DFT results

* GdZrF7 (space group P21): r2SCAN+rVV10 shear modulus 29 GPa, Young's modulus 66 GPa
* Mg2GaSbO6 (space group R3), substrate: sapphire(0001): r2SCAN strain at the best simple match to sapphire(0001) 7.1 %, strain at the best match to sapphire(0001) that keeps its symmetry 7.1 %, strain at the best simple match to sapphire(0001) that keeps its symmetry 7.1 %
* BaCa2Br6 (space group P-31m): AFQMC on cohesion (against r2SCAN) correction by AFQMC to the cohesive energy 0.02 eV per atom
* Ti5Sn3 (space group P63/mcm): r2SCAN shear modulus 54 GPa, Young's modulus 139 GPa
* Nb2Mn3Os (space group P63/mmc): r2SCAN+rVV10 lead of parallel spins with both orders on one structure -161.4 meV per magnetic atom, change of the lead of parallel spins for each 1% more volume 1.16 meV per magnetic atom, size of the moments with parallel spins over that in the opposed order 1.01, excess volume of parallel spins over the opposed order 0.36 %
* Cu3Au-type Pt3In (211) surface: r2SCAN work function 4.85 eV
* ScHf (space group P-6m2): the RPA on the bulk modulus (on r2SCAN's orbitals) bulk modulus by the RPA 85.1 GPa
* Fe7O8 (space group P-1): r2SCAN+U largest atomic moment 3.97 μB, magnetisation 0.29 T, lead of parallel spins over the best other order -42 meV per magnetic atom